Calculated properties

compound, space group, theory, top edge of the filled d states [eV]
AuAl, I41/amd, r²SCAN, -3.80